Computed values

1. amorphous HfO2 with 6.7 OH per nm², surface Hf atom (bonded to 6 O, and to O of the adsorbate; 2.3 Å below the adsorbate-free surface's top heavy atom; one of 2 alike) beside intact adsorbed butanal, coverage 0.84 per nm²: r²SCAN ΔSCF on r²SCAN+rVV10 geometries (remark: its lab check passed, but had no case like this; one small patch, and a learned potential made the glass; a bond of the surface opens; less sure for a transition metal in a compound) core-level Hf 4f7/2 binding-energy shift (relative to the substrate's own line) 0.47 eV, initial-state part of the Hf 4f7/2 shift (relative to the substrate's own line) 0.29 eV, final-state (screening) part of the Hf 4f7/2 shift (relative to the substrate's own line) 0.18 eV